Calculated properties

## magnesium fluoride (101) [P42/mnm] on a calcium stannate (0001) [R-3] substrate
r2SCAN+rVV10 with HSE06 band edges results
barrier height for holes going from MgF2 to CaSnO3: -2.77 eV
barrier height for electrons going from CaSnO3 to MgF2: 2.06 eV

## Hf5Ti4 in P63/mcm
r2SCAN results
ΔH_f: 0.04 eV atom⁻¹

## niobium phosphide (001) [I41md]/zinc fluoride (100) [P42/mnm] interface
r2SCAN+rVV10 with HSE06 band edges results
remark: this method failed a lab check: a barrier's change between two metals on one substrate
n-type barrier height: 1.91 eV
p-type barrier height: 4.25 eV

## Pd7Se2(10-1) [P21/c]/molybdenum trioxide (100) [Pnma] interface
r2SCAN+rVV10 with HSE06 band edges results
remark: this method failed a lab check: a barrier's change between two metals on one substrate
n-type barrier height: 0.279 eV
p-type barrier height: 2.92 eV

## BeZn2P2 in P42/nmc
an optimally tuned hybrid (PBE-based) results
tuned short-range exact-exchange admixture: 24.7 %
Wannier spread Ω of the orbital used for tuning: 2.90 Å²

## Zr3ReOsSi2 in I41md
r2SCAN results
magnetization M: 0.00 μ_B/atom

## PtSn gate electrode on amorphous zirconia
r2SCAN results
remark: a learned potential made the glass
separated-electrode WF: 4.41 eV
unrelaxed W_sep: 0.540 J m-2

## Pm-3m SrTiO3(100) on I4/mmm Sr2TiO4(001), fit 2
r2SCAN+rVV10 with HSE06 band edges results
barrier height for holes going from SrTiO3 to Sr2TiO4: 0.238 eV
barrier height for electrons going from Sr2TiO4 to SrTiO3: 0.0386 eV

## indium monoselenide (0001) [P63/mmc] on a barium tritelluride (100) [P-421m] substrate
r2SCAN+rVV10 with HSE06 band edges results
barrier height for holes going from InSe to BaTe3: 0.0391 eV
barrier height for electrons going from BaTe3 to InSe: -0.222 eV

## dimolybdenum carbide (101) [Pbcn] deposited on lithium hexafluorozirconate (10-11) [P-31m]
r2SCAN+rVV10 results
remark: this method failed a lab check: work of separation
work of separation (WoS): 0.593 J m-2

## P63/mmc C(0001) on Fm-3m K2Se(111)
r2SCAN+rVV10 with HSE06 band edges results
remark: this method failed a lab check: a barrier's change between two metals on one substrate
n-type barrier height: 2.54 eV
p-type barrier height: 0.421 eV

## I4/mmm WSi2(001) on F-43m ZnS(110)
r2SCAN+rVV10 with HSE06 band edges results
remark: this method failed a lab check: a barrier's change between two metals on one substrate
n-type barrier height: 1.26 eV
p-type barrier height: 2.15 eV